DFT results

crystal	symmetry	case	theory	ionization energy [eV]
(100)-oriented ordered Sc0.2In0.6Al0.2N surface	Imm2	3.4 Å thick film	r2SCAN	4.69